Na-In co-doped wurtzite ZnO with 4.17% Na and 4.17% In on the cation sites, fully relaxed, one Zn44Na2In2O48 SQS, uniform switching through the layered hexagonal (P6_3/mmc) structure
functional: r²SCAN
remark: the same calculation in r2SCAN+rVV10 missed its lab check; real films switch at far lower fields
intrinsic coercive field from the maximum slope of the switching path, forward: 15.4 MV/cm
intrinsic E_c from the steepest slope of the path (backward): 15.0 MV/cm

wurtzite-type ZnO with beryllium substituted on 25% of the cation sites, uniform switching path through layered-hexagonal, (0001) film, ε_biax = +1%, one quasirandom Zn36Be12O48 cell
functional: GGA-PBEsol
remark: the same calculation in r2SCAN+rVV10 missed its lab check; real films switch at far lower fields
intrinsic coercive field from the maximum slope of the switching path, forward: 27.1 MV/cm
intrinsic E_c from the steepest slope of the path (backward): 28.5 MV/cm

polar o-HfO2 with 12.5% of the cations replaced by Ti, (001) thin film, in-plane biaxial strain +2%, one Hf28Ti4O64 quasirandom supercell, homogeneous ferroelectric switching along the polar/spacer layer-exchange path
functional: GGA-PBEsol
remark: the same calculation in r2SCAN+rVV10 missed its lab check; real films switch at far lower fields
intrinsic coercive field from the maximum slope of the switching path, forward: 33.5 MV/cm
intrinsic E_c from the steepest slope of the path (backward): 29.6 MV/cm

polar orthorhombic (Pca21) HfO2 with Mg on 6.25% of the cation sites and compensating vacancies on 3.12% of the O sites, (111) film at 0% biaxial strain, one quasi-random Hf30Mg2O62 cell, uniform polarization reversal through the tetragonal structure
functional: GGA-PBEsol
remark: the same calculation in r2SCAN+rVV10 missed its lab check; the tetragonal structure is distorted; real films switch at far lower fields
intrinsic coercive field from the maximum slope of the switching path, forward: 14.3 MV/cm
intrinsic E_c from the steepest slope of the path (backward): 12.0 MV/cm

Zn-Ge co-doped wurtzite AlN with 25% Zn and 25% Ge on the cation sites, fully relaxed, one Al24Zn12Ge12N48 SQS, uniform switching through the layered hexagonal (P6_3/mmc) structure
functional: r2SCAN+rVV10
remark: this method missed its lab check; real films switch at far lower fields
intrinsic coercive field from the maximum slope of the switching path, forward: 42.3 MV/cm
intrinsic E_c from the steepest slope of the path (backward): 39.7 MV/cm

Li-Si co-doped wurtzite AlN with 2.08% Li and 4.17% Si on the cation sites, fully relaxed, one Al45Si2LiN48 SQS, uniform switching through the layered hexagonal (P6_3/mmc) structure
functional: r2SCAN+rVV10
remark: this method missed its lab check; real films switch at far lower fields
intrinsic coercive field from the maximum slope of the switching path, forward: 30.8 MV/cm
intrinsic E_c from the steepest slope of the path (backward): 31.0 MV/cm

Y-substituted polar orthorhombic HfO2 with Y on 6.25% of cation sites and 1.56% of the O sites vacant to compensate it, (111) film, +2% biaxial strain, Hf30Y2O63 SQS cell, homogeneous polarization switching via Pbcm with O crossing the cation planes
functional: r²SCAN
remark: the same calculation in r2SCAN+rVV10 missed its lab check; real films switch at far lower fields
intrinsic coercive field from the maximum slope of the switching path, forward: 20.3 MV/cm
intrinsic E_c from the steepest slope of the path (backward): 19.4 MV/cm

La-substituted polar orthorhombic ZrO2 with La on 6.25% of cation sites and 1.56% of the O sites vacant to compensate it, (111) film, +1% biaxial strain, Zr30La2O63 SQS cell, homogeneous polarization switching via Pbcm with O crossing the cation planes
functional: LDA
remark: the same calculation in r2SCAN+rVV10 missed its lab check; real films switch at far lower fields
intrinsic coercive field from the maximum slope of the switching path, forward: 16.7 MV/cm
intrinsic E_c from the steepest slope of the path (backward): 15.4 MV/cm

Li-Al co-doped wurtzite ZnO with 4.17% Li and 4.17% Al on the cation sites, fully relaxed, one Zn44Li2Al2O48 SQS, uniform switching through the layered hexagonal (P6_3/mmc) structure
functional: r²SCAN
remark: the same calculation in r2SCAN+rVV10 missed its lab check; real films switch at far lower fields
intrinsic coercive field from the maximum slope of the switching path, forward: 18.8 MV/cm
intrinsic E_c from the steepest slope of the path (backward): 18.6 MV/cm

Mg-Si co-doped wurtzite AlN with 16.7% Mg and 16.7% Si on the cation sites, uniform switching path through layered-hexagonal, (0001) film, ε_biax = -3%, one quasirandom Al32Mg8Si8N48 cell
functional: GGA-PBEsol
remark: the same calculation in r2SCAN+rVV10 missed its lab check; real films switch at far lower fields
intrinsic coercive field from the maximum slope of the switching path, forward: 49.6 MV/cm
intrinsic E_c from the steepest slope of the path (backward): 50.7 MV/cm

Be-substituted polar orthorhombic ZrO2 with Be on 3.12% of cation sites and 1.56% of the O sites vacant to compensate it, uniform switching through the tetragonal structure, (111) film, ε_biax = 0%, one quasirandom Zr31BeO63 cell
functional: GGA-PBEsol
remark: the same calculation in r2SCAN+rVV10 missed its lab check; real films switch at far lower fields
intrinsic coercive field from the maximum slope of the switching path, forward: 6.9 MV/cm
intrinsic E_c from the steepest slope of the path (backward): 15.0 MV/cm

Pca2₁ Hf0.5Zr0.5O2 with 3.12% Al on cation sites and 1.56% H on anion sites, cell relaxed to zero stress, single Zr16Hf15AlO63H SQS, all units switched together through Pbcm, oxygen penetrating the cation planes
functional: r2SCAN+rVV10
remark: this method missed its lab check; real films switch at far lower fields
intrinsic coercive field from the maximum slope of the switching path, forward: 15.7 MV/cm
intrinsic E_c from the steepest slope of the path (backward): 13.1 MV/cm